At the transition-state theory on optB88-vdW//r2SCAN+rVV10 level, the reaction O-H* + GaMe3 → O-GaMe2* + CH4 (GaMe3 = trimethylgallium) at a full inhibitor layer of aniline (bound by aniline + OH* → C6H6N* + H2O; 4.2 per nm²) on amorphous HfO2 with 6.7×10¹⁴ OH/cm² (10 Pa gas pressure, 1.19 nm² cell) (remark: not checked against measurements; one patch of a glass that a learned potential made; with estimated vibrations) shows a log10(r_net / s⁻¹) per site at 150 °C, competing reactions neglected of -13.5, a log10(r_net / s⁻¹) per site at 250 °C, competing reactions neglected of -11.7 and a log10(r_net / s⁻¹) per site at 350 °C, competing reactions neglected of -10.4.